[PBEsol] BaCaMo4O8 [Amm2]: DOS within ~0.4 eV of EF = 0.310 states/eV per atom, polycrystalline shear modulus in the Voigt-Reuss-Hill approximation = 93.07 GPa, Hill Young's modulus EH = 242.2 GPa, frequency of the highest optical mode at Γ in the computed cell = 621.5 cm⁻¹, mixing enthalpy with respect to Cmcm CaMo2O4 and Cmcm BaMo2O4 = 1.365 meV atom⁻¹, Poisson's ratio (Voigt–Reuss–Hill average) = 0.301
[LDA] V2Ni5Pd [I4/mmm, tetragonal]: DOS within ~0.4 eV of EF = 1.204 states/eV per atom, spin polarization around the Fermi energy = 50.81 %, largest local magnetic moment (spin contribution) = 0.899 μ_B
[LDA] In2B5N6P [R3m, rhombohedral]: DOS within ~0.4 eV of EF = 0.172 states/eV per atom
[r2SCAN] alpha-Zr [P6_3/mmc, hexagonal]: DOS within ~0.4 eV of EF = 1.024 states/eV per atom, orientationally averaged unscreened plasma frequency = 4.058 eV, in-plane Drude plasma frequency = 3.939 eV, intraband plasma energy for polarisation parallel to the c axis = 4.285 eV, bulk resistivity × MFP, directional mean = 14.60 10⁻¹⁶ Ω m², ab-plane ρ × λ = 16.56 10⁻¹⁶ Ω m²
[optB88-vdW] W2Sn2Te5Se3 [Pm]: DOS within ~0.4 eV of EF = 0.379 states/eV per atom
[TM] Nb2W [C2/m, monoclinic]: DOS within ~0.4 eV of EF = 0.976 states/eV per atom
[r2SCAN+D3(BJ)] ordered GeTe1.5Se0.5 [Cm, monoclinic]: DOS within ~0.4 eV of EF = 0.250 states/eV per atom, frequency of the highest optical mode at Γ in the computed cell = 285.3 cm⁻¹
[LDA] Sc3Hf2AlRh6 [Immm, orthorhombic]: DOS within ~0.4 eV of EF = 0.604 states/eV per atom
[r2SCAN] ordered Fe3Ga1.5Al0.5V [Immm, orthorhombic] (remark: doubtful): DOS within ~0.4 eV of EF = 0.729 states/eV per atom, spin polarization around the Fermi energy = -17.93 %, polycrystalline shear modulus in the Voigt-Reuss-Hill approximation = 69.93 GPa, Hill Young's modulus EH = 172.7 GPa, frequency of the highest optical mode at Γ in the computed cell = 357.6 cm⁻¹, largest local magnetic moment (spin contribution) = 2.222 μ_B
[TPSS] ScMnGe [P-62m, hexagonal]: DOS within ~0.4 eV of EF = 0.887 states/eV per atom, spin polarization around the Fermi energy = -29.26 %, largest local magnetic moment (spin contribution) = 3.091 μ_B
[HSE06] Sn4CGe3 [Amm2, orthorhombic]: DOS within ~0.4 eV of EF = 0.210 states/eV per atom
[r2SCAN+D3(BJ)] Pd3Pt3Ag2 [P2/m, monoclinic]: DOS within ~0.4 eV of EF = 1.094 states/eV per atom, mixing enthalpy with respect to R-3m Pt3Ag and R-3m Pd3Ag = -18.74 meV atom⁻¹
[rev-vdW-DF2] Al2B5N6P [R3m, rhombohedral]: DOS within ~0.4 eV of EF = 0.037 states/eV per atom
[AM05] Y10PN [P2/m, monoclinic]: DOS within ~0.4 eV of EF = 1.280 states/eV per atom
[r2SCAN] WMo2 [Fmmm, orthorhombic]: DOS within ~0.4 eV of EF = 0.542 states/eV per atom, frequency of the highest optical mode at Γ in the computed cell = 268.3 cm⁻¹
[r2SCAN+rVV10] TiCrN [P4/nmm, tetragonal]: DOS within ~0.4 eV of EF = 0.515 states/eV per atom
[SG4] NbVNi4 [Cmmm, orthorhombic]: DOS within ~0.4 eV of EF = 0.749 states/eV per atom
[HSE06] Mn4Rh4BiSb3 [P-43m, cubic]: DOS within ~0.4 eV of EF = 0.507 states/eV per atom, spin polarization around the Fermi energy = -1.94 %, largest local magnetic moment (spin contribution) = 4.362 μ_B
[PBEsol] HfZr2Ti6CN2 [Cm]: DOS within ~0.4 eV of EF = 0.694 states/eV per atom, polycrystalline shear modulus in the Voigt-Reuss-Hill approximation = 86.13 GPa, Hill Young's modulus EH = 215.9 GPa, frequency of the highest optical mode at Γ in the computed cell = 678.8 cm⁻¹, mixing enthalpy with respect to C2/m Zr3Ti6CN2 and C2/m Hf3Ti6CN2 = -0.752 meV atom⁻¹, Poisson's ratio (Voigt–Reuss–Hill average) = 0.253
[r2SCAN] Co2NiSi3P6 [C2], at 8 GPa: DOS within ~0.4 eV of EF = 0.428 states/eV per atom
[PBEsol] Nb3Ru6InGa2 [Immm, orthorhombic]: DOS within ~0.4 eV of EF = 0.163 states/eV per atom, polycrystalline shear modulus in the Voigt-Reuss-Hill approximation = 113.3 GPa, Hill Young's modulus EH = 294.9 GPa, frequency of the highest optical mode at Γ in the computed cell = 245.8 cm⁻¹, mixing enthalpy with respect to Fm-3m NbRu2Ga and Fm-3m NbRu2In = 8.275 meV atom⁻¹, Poisson's ratio (Voigt–Reuss–Hill average) = 0.301
[r2SCAN-L] WInO4 [P2_1/c, monoclinic], uniaxial [100] strain of -2.4%: DOS within ~0.4 eV of EF = 0.412 states/eV per atom
[optB88-vdW] Pt3GeSe4Te4 [Cm, monoclinic]: DOS within ~0.4 eV of EF = 0.362 states/eV per atom
[PBEsol] ordered VMoS0.5Se3.5 [P3m1, trigonal]: DOS within ~0.4 eV of EF = 0.277 states/eV per atom, spin polarization around the Fermi energy = -12.78 %, largest local magnetic moment (spin contribution) = 1.080 μ_B
[TASK] Ti2PtNiSi2 [Pmn2_1, orthorhombic] (remark: doubtful: the average over energy may be far from the value at the Fermi level itself, and can even change the other way): DOS within ~0.4 eV of EF = 0.369 states/eV per atom
[PBEsol] ZrIr2Fe [P4/mmm, tetragonal]: DOS within ~0.4 eV of EF = 1.026 states/eV per atom, spin polarization around the Fermi energy = -31.46 %, frequency of the highest optical mode at Γ in the computed cell = 243.7 cm⁻¹, largest local magnetic moment (spin contribution) = 1.897 μ_B
[PBEsol] VCo5 [Cmmm, orthorhombic] (remark: doubtful): DOS within ~0.4 eV of EF = 1.251 states/eV per atom, spin polarization around the Fermi energy = -29.56 %, largest local magnetic moment (spin contribution) = 1.220 μ_B
[HSE06] TiHg [P4/mmm, tetragonal] (remark: doubtful: the cells may be in different spin or electronic states, so their differences needn't come from the stated change): DOS within ~0.4 eV of EF = 0.477 states/eV per atom
[HSE06] Sc3SiTeSe [Imm2, orthorhombic]: DOS within ~0.4 eV of EF = 0.303 states/eV per atom, frequency of the highest optical mode at Γ in the computed cell = 360.9 cm⁻¹
[PBEsol] TiIrSi [Pnma]: DOS within ~0.4 eV of EF = 0.641 states/eV per atom, polycrystalline shear modulus in the Voigt-Reuss-Hill approximation = 110.7 GPa, Hill Young's modulus EH = 285.6 GPa, Poisson's ratio (Voigt–Reuss–Hill average) = 0.290, polycrystalline longitudinal elastic wave velocity vl = 6.006 km s⁻¹, aggregate shear-wave velocity VS = 3.265 km s⁻¹
[PBEsol] ordered GaAlSb1.5P3.5 [Imm2, orthorhombic]: DOS within ~0.4 eV of EF = 0.280 states/eV per atom
[r2SCAN] Cu2Ni2AgAuIn4 [Cm, monoclinic]: DOS within ~0.4 eV of EF = 0.409 states/eV per atom, polycrystalline shear modulus in the Voigt-Reuss-Hill approximation = 38.34 GPa, Hill Young's modulus EH = 102.7 GPa, frequency of the highest optical mode at Γ in the computed cell = 234.7 cm⁻¹, mixing enthalpy with respect to P3m1 CuNiAgIn2 and P3m1 CuNiAuIn2 = 0.758 meV atom⁻¹, Poisson's ratio (Voigt–Reuss–Hill average) = 0.340